Simulation summary

MoSe2 (space group C2/m) / MACE-MPA-0 (machine-learned potential) (remark: doubtful: it includes the strain energy of another functional's geometry) / enthalpy of formation: -0.57 eV/atom [measured: MoSe2 (P63/mmc): formation enthalpy = -234.4 kJ/mol (298 K, fluorine combustion calorimetry)]
In₄LaRhSi₂ (space group P4/mmm) / DFT-PBEsol / enthalpy of formation: -0.36 eV/atom
Sb2O3 (space group C2/m) / rev-vdW-DF2 / enthalpy of formation: -1.31 eV/atom [measured: Sb4O6 (senarmontite, cubic, Fd-3m): formation enthalpy = -336.8 kcal/mol]
CdCu₄In (space group F4̄3m) / DFT-r2SCAN / enthalpy of formation: -0.01 eV/atom